{"compound": "alpha-cobalt sulphate", "system": "at 4.5 GPa", "method": "HSE06", "theoretical band gap [eV]": 4.66}